Computed values

Formula & Symmetry & Case & Theory & Remark & Isotropic ¹⁷⁷Hf hyperfine coupling a [MHz] & Axial ¹⁷⁷Hf hyperfine coupling b (A∥ = a + 2b) [MHz] \\
\hline
monoclinic hafnium dioxide & No. 14 & Lu-Ta pair (Lu_Hf–Ta_Hf), charge -1, spin 1/2, about C1 symmetry, nucleus: Hf with 7 O at 2.06 to 2.25 Å, 3.43 Å from the atom with the most spin & PBEsol on HSE06 geometries & hardly checked against measurements for such a metal; the isotropic part lacks core polarization & 16.9 & 0.56 \\
HfSiO4 & I41/amd & Ti on Hf's site next to a vacancy of O, charge -1, spin 1/2, about Cs symmetry, nucleus: Hf with 7 O at 2.09 to 2.27 Å, 3.63 Å from the atom with the most spin & DD-PBE0 on HSE06 geometries & hardly checked against measurements for such a metal; the isotropic part lacks core polarization & -1.59 & -0.08 \\
ordered Hf₀.₅Zr₀.₅O₂ & No. 7 & La-H pair (La_Hf–Hᵢ), polar orthorhombic phase, Hf and Zr in alternate (001) planes, charge -1, spin 1/2, about C1 symmetry, nucleus: Hf with 7 O at 2.07 to 2.20 Å, 3.39 Å from the atom with the most spin & DD-PBE0 on HSE06 geometries & hardly checked against measurements for such a metal; this charge is never the stable one; the isotropic part lacks core polarization & -5.30 & 1.73 \\
monoclinic ZrO2 & P21/c & Hf on Zr's site next to Mg on Zr's site, charge -1, spin 1/2, about C1 symmetry, nucleus: Hf with 7 O at 2.05 to 2.23 Å, part of the defect, 2.23 Å from the atom with the most spin & PBEsol on HSE06 geometries & this charge is never the stable one; the isotropic part lacks core polarization & -14.2 & -0.47 \\
α-quartz silicon dioxide & No. 154 & Hf-Zr pair (Hf_Si–Zr_Si), charge +1, spin 1/2, about C1 symmetry, nucleus: Hf with 4 O at 1.90 to 2.08 Å, part of the defect, 2.08 Å from the atom with the most spin & HSE06 hybrid DFT & the isotropic part lacks core polarization & -26.1 & 4.33 \\
theta-aluminium oxide & No. 12 & Hf-Si pair (Hf_Al–Si_Al), charge -1, spin 1/2, on the Al site with 4 O at a mean 1.77 Å and the Al site with 6 O at a mean 1.93 Å, about Cs symmetry, nucleus: Hf with 6 O at 2.03 to 2.35 Å, part of the defect and with the most spin & DD-PBE0 on HSE06 geometries & hardly checked against measurements for such a metal; the orbital term is left out, and may be large; the isotropic part lacks core polarization & 54.4 & 11.8 \\